Simulation summary

At the PET-MAD-S 1.6 (machine-learned potential) level, InB4N3P2 [R3m, rhombohedral] shows a second-order elastic constant C44 of 87.38 GPa and an isotropic Poisson ratio (VRH) of 0.382.